MgScCl4 (P-3m1), element: Sc by r²SCAN+U (U by linear response) -> band gap by r2SCAN+U, with its own U and no V 1.74 eV